Simulation summary

the gas-phase silylation CoCl2 + SiH2Cl2 → Co(SiHCl2)Cl + HCl by CCSD(T)//ωB97X-D3(BJ) (remark: not checked against measurements; the saddle lies below the separated products; its basis overbinds saddles with such heavy atoms, so the barrier is probably too low) -> activation enthalpy at 298 K (from separated reactants, quartet path) 130.1 kJ/mol
gas-phase proton-transfer reaction NbF3I2 + HI → NbF2I3 + HF by PBE0-D3(BJ)//ωB97X-D3(BJ) (remark: the same calculation in ωB97M-V missed its lab check on activation energies) -> activation enthalpy at 298 K (from separated reactants, singlet path) 27.3 kJ/mol